Simulation summary

- GaAs(110) slab, initially bare, with F surface coverage of 5.9 atoms per square nanometre, reaction HF(g) → F(surface) + 1/2 H2(g), 1.35 nm² supercell: rev-vdW-DF2//r²SCAN+rVV10 (remark: r2SCAN+rVV10 missed its lab check on metals; a rebuilt layer, which a real surface needn't reach) cumulative average reaction energy up to this coverage, starting from zero -0.70 eV
- the aqueous cleavage of the Si-C bond of Si(OH)3-C2H5 (a cluster model of a low-k film, as made or after a plasma) by acid hydrolysis with H3O⁺, 3 further explicit waters, etchant at 1 mol/L, dissociative path: ωB97M-V/C-PCM//B3LYP-D4 (remark: this method missed its lab check; probably too high, as the hydronium must stay beside the bond) Gibbs energy of activation at 25 °C taken as the largest increase from the reactants or any preceding minimum 166.8 kJ/mol, log10 k (Eyring, per bond, k in s⁻¹, 25 °C, 1 M etchant) -16.4
- α-Ga$_{2}$O$_{3}$ (R-3c) with a 3.12% Zr fraction on the Ga sublattice (1.3×10²¹ cm⁻³), neutral dopants in a periodic supercell, undoped r2SCAN lattice parameters, without SOC: HSE06 on r²SCAN geometries (remark: this method missed its lab check) electron optical mass parallel to c for the rigid-band host at equal carrier concentration 0.439 m₀, basal-plane (⊥ c) electron conductivity mass of the pristine host under equivalent rigid-band n-type doping 0.414 m₀
- the reaction 4 TiCpCl3(g) + SiHCl3(g) + H2(g) → TiSi(s) + 3 TiCl4(g) + 10 C2H2(g) + 3 HCl(g): r²SCAN+rVV10//rev-vdW-DF2 (remark: this method missed its lab check, putting depositions too far uphill) ZPE-uncorrected reaction energy (electronic energies only) 28.39 eV, reaction free energy at 200 °C with each gas at 1 bar 19.54 eV, reaction free energy at 300 °C with each gas at 1 bar 17.91 eV, reaction free energy at 400 °C with each gas at 1 bar 16.28 eV
- amorphous oxide with a metal composition of In:Ga:Zn = 1:4:1, O atom (bonded to 2 Ga and 1 Zn; 3.74 Å from the defect) at interstitial H (charge -1; as a hydroxyl; nearest metals Ga at 2.4 Å, Zn at 2.5 Å, Ga at 2.8 Å, In at 2.8 Å and Zn at 3.0 Å): r²SCAN (remark: such values missed their lab check; a learned potential made the glass; metals trap two of the electrons, and in HSE06 such forms are almost never as stable as charge +1) NQCC C_Q for ¹⁷O 4.49 MHz, quadrupolar asymmetry 0.71
- a-SiO$_{2}$ with F coverage of 4.1 nm⁻², C atom (bonded to H, 2 C and Hf; one of 8 alike) of intact adsorbed Hf(MeCp)2Me(OMe), surface coverage 0.69 nm⁻²: r²SCAN on r²SCAN+rVV10 geometries (remark: one small patch, and a learned potential made the glass; the surface is metastable, as it has a lower form; partly dissociated, with a bond stretched by over 18%) net Bader charge of the carbon atom in the ground state -0.16 e, C Bader charge (core-hole state, incl. hole charge) -1.29 e, adsorbate Bader electron gain in the core-hole state (overstates charge transfer) 0.06, full span of initial-state C 1s XPS shifts within the set of like atoms (highest − lowest) 0.27 eV
- heavily sulfur-doped AlN (P63mc, 6.25% of the nitrogen replaced, 3.0×10²¹ dopant atoms/cm³), neutral dopants in a periodic supercell, undoped r2SCAN lattice parameters, without SOC: HSE06 on r²SCAN geometries (remark: not checked against measurements) supercell magnetic moment per dopant atom 1 μ_B, magnetisation projected onto the S atom 0.00 μ_B, mag. moment on the atoms bonded to S 0.22 μ_B
- cubic Y$_{2}$O$_{3}$ in Ia$\bar{3}$, cubic, Hf–Si complex (Hf$_{Y}$–Si$_{Y}$), charge -1, C1 symmetry, local vibrational mode: the highest of 2 found about its light atoms, mainly a stretch of O-Si: r²SCAN (remark: its lab check passed, but had no case like this) wave number within the harmonic approximation 754 1/cm, harmonic wavenumber for ²⁸Si → ³⁰Si isotopic substitution at the Si atom of the defect 748 1/cm, ¹⁸O-labelled mode wavenumber in the harmonic approximation (label replacing one ¹⁶O at 1.71 Å from the Si of the defect) 729 1/cm
- tetragonal BaTiO$_{3}$, substitutional C on the O site, at the 2c position, 2 × Ti at ⟨d⟩ = 1.99 Å: r²SCAN (remark: the perfect host is probably unstable at 0 K) Bader charge on C for defect charge state q = +6 2.26 e
- [Co(C$_{6}$H$_{5}$N$_{3}$)$_{2}$(H$_{2}$O)$_{4}$]2+ cation in aqueous media, octahedral, quartet, ligand bound by 2 ring N, protonated at ring N ×2; ligand, in any protonation state: benzotriazole: B3LYP-D4/C-PCM with 12 explicit outer waters average distance between Co and the coordinating ring N of the ligand 2.146 Å, mean bond length ⟨Co–O$_{w}$⟩ 2.143 Å, total number of HBs donated to the outer solvating waters 10, total number of HBs accepted from the outer solvating waters 3
- gas-phase ligand exchange Co(tmeda)Cl2 + SiH2I2 → Co(tmeda)ClI + SiH2ClI, tmeda: tetramethylethylenediamine: transition-state theory with Eckart tunneling on PW6B95-D3(BJ)//ωB97X-D3(BJ) (remark: not checked against measurements) log₁₀ of the second-order rate constant (cm³ molecule⁻¹ s⁻¹) in the infinite-pressure limit at 100 °C -21.4, log₁₀ of the second-order rate constant (cm³ molecule⁻¹ s⁻¹) in the infinite-pressure limit at 200 °C -20.3, log₁₀ of the second-order rate constant (cm³ molecule⁻¹ s⁻¹) in the infinite-pressure limit at 300 °C -19.6, log₁₀ of the second-order rate constant (cm³ molecule⁻¹ s⁻¹) in the infinite-pressure limit at 400 °C -19.1
- Pt(CH$_{3}$)$_{2}$(CO)$_{2}$* → Pt(CH$_{2}$)(CH$_{3}$)(CO)$_{2}$* + H* on Pt(111): harmonic transition-state theory on optB88-vdW//rev-vdW-DF2 (remark: the same calculation in rev-vdW-DF2 missed its lab check on barriers) log10 k$_{f}$(200 °C) in s⁻¹ 3.0, log10 k$_{f}$(300 °C) in s⁻¹ 4.7, log10 k$_{f}$(400 °C) in s⁻¹ 5.9, log₁₀ of the surface reaction probability per collision from the gas phase at 300 °C 0.0
- zincblende AlAs in F$\bar{4}$3m, cubic, substitutional Se on the As site, charge-state-specific ground-state geometry: HSE (remark: not checked against measurements) formation energy relative to the unstrained crystal at -1.5% hydrostatic volume strain, charge +1, Fermi energy at the valence band edge 7 meV, formation energy relative to the unstrained crystal at +1.5% hydrostatic volume strain, charge +1, Fermi energy at the valence band edge -6 meV, change in defect formation energy at -2% biaxial strain in the (001) plane for charge state +1, with the Fermi level at the VBM 80 meV, change in defect formation energy at +2% biaxial strain in the (001) plane for charge state +1, with the Fermi level at the VBM 114 meV, formation energy relative to the unstrained crystal at -1% strain under [110] uniaxial stress, charge +1, Fermi energy at the valence band edge 63 meV, formation energy relative to the unstrained crystal at +1% strain under [110] uniaxial stress, charge +1, Fermi energy at the valence band edge 28 meV
- rutile GeO2 in P42/mnm, Ag on Ge's site, net spin 2 μB at charge -1 and 1 μB at charge -2: DD-r²SCAN (remark: such values missed their lab check) vertical emission energy for radiative electron capture at charge state -1 0.44 eV, vertical absorption energy for exciting an electron from the defect at charge -2 to the conduction band 2.37 eV, E$_{em}$ for hole capture at q = -2 (vertical, if radiative) 2.63 eV, vertical optical ionization energy, hole to the valence band, initial charge state -1 4.56 eV
- rhombohedral LaAlO3 in R-3c, vacancy of Al, net spin 1 μB at charge -2 and 0 μB at charge -3: HISS (remark: one charge is never the lowest (negative U); from an extrapolated curve; such values missed their lab check) relaxation energy in charge state -2, from the equilibrium geometry of charge state -3 1.32 eV, mean number of phonons emitted (Huang–Rhys factor) on relaxing in charge state -2 from the charge -3 geometry 43
- hexagonal La2O3 in P-3m1, F on O's site next to Hf on La's site, charge -1, spin 1/2, on the O site with 6 La at a mean 2.73 Å, about C1 symmetry: PBEsol on HSE06 geometries (remark: the cell is far too small for this state) spin population summed over all F atoms 0.00 electrons, spin population summed over all Hf atoms 0.01 electrons, spin population summed over all La atoms 0.58 electrons, spin population summed over all O atoms 0.41 electrons
- splitting of adsorbed SiH$_{3}$Cl into adsorbed SiH$_{2}$Cl and one hydrogen adatom on Si-terminated NiSi$_{2}$(111) with silicon predeposited at an areal density of 15.6 atoms/nm², supercell area of 1.15 nm²: RPBE//rev-vdW-DF2 (remark: the reactant is unbound in this method, so this means little) activation barrier relative to the adsorbed reactant 0.91 eV
- Ga$_{2}$O$_{3}$ in the amorphous phase, Ga atom (bonded to 5 O; 2.92 Å from the defect) at interstitial H (charge +1; as a hydroxyl; nearest metals Ga at 2.3 Å, Ga at 2.6 Å, Ga at 2.7 Å, Ga at 2.7 Å and Ga at 2.9 Å): r²SCAN (remark: not checked against measurements; a learned potential made the glass; without the cell's charged background, about 0.2 eV higher per unit of positive charge; with the core hole its sign may differ) initial-state Ga 1s core-level shift (CLS) from the mean Ga binding energy in the defect-free film -0.36 eV, defect-induced initial-state shift in the Ga 1s binding energy of the same atom 0.12 eV
- indium gallium oxide (amorphous, 1 In per 1 Ga), Ga atom (bonded to 4 O; 3.81 Å from the defect) at an O vacancy (charge +2; the missing O was bonded to 3 Ga; nearest metals Ga at 2.0 Å, Ga at 2.2 Å, Ga at 2.3 Å, Ga at 3.2 Å and In at 3.5 Å): LAK on r²SCAN geometries (remark: such values missed their lab check; a learned potential made the glass) ⁷¹Ga quadrupole coupling C_Q (eQV_zz/h) -10.7 MHz
- polar Pca2_1 Hf$_{0.5}$Zr$_{0.5}$O$_{2}$(001) slab between the O faces of two RuO$_{2}$(100) electrodes shorted together, 8 cation planes thick, ordered alloy, rutile RuO2 strained to fit the film, abrupt single-domain model, polarization counted from cubic fluorite, with 1/2 O added and 1/2 H added for each outermost cation at its top interface, polarized toward the top interface, planes counted from the interface that the polarization points away from: r²SCAN+rVV10 (remark: not checked against measurements) out-of-plane polar cation–anion displacement in cation layer 8 0.35 Å
- alpha-Al2O3 in R-3c, C on Al's site next to La on Al's site, charge -2, spin 1/2, about C1 symmetry, nucleus: O with 4 Al at 1.84 to 1.99 Å, 2.37 Å from the atom with the most spin: HSE isotropic hyperfine parameter a for ¹⁷O -24.4 MHz, ¹⁷O anisotropic HFCC A$_{aniso}$ (A∥ = A$_{iso}$ + 2A_aniso) -6.10 MHz, ¹⁷O quadrupole coupling constant 2.59 MHz, η$_{EFG}$ 0.29, ∫(ρ↑ − ρ↓) dV over the atom's Voronoi cell 0.036 electrons, s-orbital spin population in the atom's PAW sphere 0.003 electrons
- ferroelectric o-phase (Pca21) Hf$_{0.5}$Zr$_{0.5}$O$_{2}$ (001) layer between two grounded W (110) contacts, film: ordered alloy of 8 cation planes, electrodes: bcc W strained to the film, interfaces: abrupt, single domain, P reference: cubic fluorite, added N at top interface: 1/2 per outermost cation, P direction: toward top interface: RPBE on r²SCAN+rVV10 geometries (remark: not checked against measurements) internal electric field along the film normal (positive along the polarization) 2.2 MV/cm
- indium gallium oxide (amorphous, 1 In per 5 Ga), O atom (bonded to 1 In and 2 Ga at 1.85 to 2.14 Å), melt-quench model no. 4, without defects: r²SCAN (remark: such values missed their lab check; a learned potential made the glass; the sign means little, as η is near 1) NQCC C_Q for ¹⁷O 4.29 MHz, quadrupolar asymmetry 0.95
- CH$_{3}$CH$_{2}$I(ads) → CH$_{2}$CH$_{2}$I(ads) + H(ads) on Mo(110) at a Cl precoverage of 8.9 nm⁻², supercell area of 1.12 nm²: optB88-vdW//rev-vdW-DF2 (remark: the same calculation in rev-vdW-DF2 missed its lab check on clean surfaces' barriers; the barrier may be too high, as the path starts above the reactants' lowest state; the layer rearranges into a higher form than its reference, and a lower one may exist; the clean surface's value is doubtful; it binds differently on the clean surface) transition-state destabilisation relative to the clean surface, both energies referenced to the gas (positive = less stable) 2.76 eV
- the reaction SiI2OCH(CH2N(CH3)2)(CH3)* → SiIOCH(CH2N(CH3)2)(CH3)* + I* on Ni/Si-terminated NiSi(010) (axes b < a < c): optB88-vdW//rev-vdW-DF2 (remark: not checked against measurements; the surface itself rearranges) reaction energy for separately adsorbed reactants and products -0.55 eV
- otherwise clean germanium (001)-(2×1) surface, reaction CH3* + H* → CH4(g) (recombinative desorption) at facing atoms of two dimer rows (Ge-CH3 and Ge-H), 2.56 nm² supercell: rev-vdW-DF2//r²SCAN+rVV10 (remark: r2SCAN+rVV10 missed its lab check on barriers) E$_{a}$ 1.72 eV, activation energy of the reverse reaction starting from the adsorbed products 1.66 eV
- BN in F-43m, interstitial H, net spin 1 μB at charge 0 and 0 μB at charge -1, in a metastable form at charge 0: HSE (remark: such values missed their lab check) relaxation energy in charge state 0, from the equilibrium geometry of charge state -1 1.80 eV, mean number of phonons emitted (Huang–Rhys factor) on relaxing in charge state 0 from the charge -1 geometry 16, effective phonon energy at charge 0, 0/-1 configuration coordinate 108 meV, relaxation energy in charge state -1, from the equilibrium geometry of charge state 0 1.12 eV, mean number of phonons emitted (Huang–Rhys factor) on relaxing in charge state -1 from the charge 0 geometry 11, effective phonon energy at charge -1, 0/-1 configuration coordinate 99 meV
- gallium zinc oxide (amorphous, 1 Ga per 1 Zn), O atom (bonded to 1 Ga and 2 Zn; 3.23 Å from the defect) at interstitial H (charge +1; as a hydroxyl; nearest metals Ga at 2.4 Å, Ga at 2.5 Å, Ga at 2.6 Å, Zn at 2.9 Å and Zn at 3.1 Å): LAK on r²SCAN geometries (remark: such values missed their lab check; a learned potential made the glass; includes a lasting rearrangement of the glass) NQCC C_Q for ¹⁷O 4.79 MHz
- wurtzite AlN, Li–O complex (Li$_{Al}$–O$_{N}$), charge +1, spin 1, about Cs symmetry, nucleus: Al with 4 N at 1.87 to 1.89 Å, 1.89 Å from the atom with the most spin, mean of 2 alike, the higher in isotropic coupling's size of 2 such: r²SCAN on HSE06 geometries e²qQ/h of ²⁷Al 3.27 MHz, ∫(ρ↑ − ρ↓) dV over the atom's Voronoi cell -0.005 electrons
- Nb in Im$\bar{3}$m, cubic, vacancy-assisted Ca migration, occupying the Nb lattice site, associated with a missing Nb atom: r²SCAN (remark: not checked against measurements) migration energy for three-dimensional diffusion 0.97 eV, highest saddle-point energy for solute jumps, relative to the most stable solute–vacancy pair 0.02 eV, binding energy of the solute–vacancy pair (positive values mean binding) 1.03 eV
- added nitrogen atom in amorphous Ir$_{45}$Ta$_{55}$, single cell, most stable site, Ta neighbors at 2.16, 2.16, 2.18, 2.20, 2.21, 2.22 Å: r²SCAN (remark: a learned potential made the glass) ν$_{min}$ of the three N modes (host fixed) 490 1/cm, intermediate of the three vibrational eigenfrequencies of the N atom in a static host 498 1/cm, N vibrational frequency (frozen host, highest of three modes) 583 1/cm
- Cl-covered Ru(10$\bar{1}$0) (6.5 Cl atoms per nm² on the terrace), etch step *RuCl3 + *Cl → RuCl4(g) (the Ru is an adatom, and takes Cl from the terrace), 0.92 nm² supercell: r²SCAN+rVV10 (remark: not checked against measurements; a structure isn't fully relaxed; r2SCAN+rVV10's magnetism here may be an artefact; the open-shell product is less sure) net reaction energy after product desorption 5.77 eV, energy change on desorption of the gaseous product 5.66 eV